We ran r2SCAN on HSE06 geometries on a vacancy of O next to interstitial H in HfZrO4 in Pc (polar orthorhombic phase, Hf and Zr in alternate (001) planes, charge -2, spin 1/2, on the O site with 1 Hf and 2 Zr at a mean 2.11 Å, about C1 symmetry, nucleus: Zr with 1 H at 2.10 Å and 6 O at 2.10 to 2.75 Å, 3.17 Å from the atom with the most spin) (remark: not checked against measurements) and found that its C_Q(⁹¹Zr) is 28.0 MHz.
When a F atom occupying an O lattice site (F_{O}) in baddeleyite (ZrO2) (charge 0, spin 1/2, on the O site with 3 Zr at a mean 2.09 Å, about C1 symmetry, nucleus: Zr with 7 O at 2.06 to 2.25 Å, 3.41 Å from the atom with the most spin) is calculated with DFT-HSE06 (remark: not checked against measurements), the C_Q(⁹¹Zr) is -26.0 MHz and the quadrupole asymmetry parameter is 0.66.